DFT results

[r2SCAN] gadolinium lutetium oxide GdLuO3 [Pnma], (001) surface: surface energy = 1.34 J/m²
[r2SCAN] hafnium oxide Hf3O [R-3c], (0001) surface: surface energy = 2.02 J/m²
[r2SCAN+rVV10] Ca2BeSb2 [I-42d], (110) surface: surface energy = 0.90 J/m²
[LDA] Sc2HfCO2 [P63/mmc], (20-21) surface: surface energy = 1.95 J/m²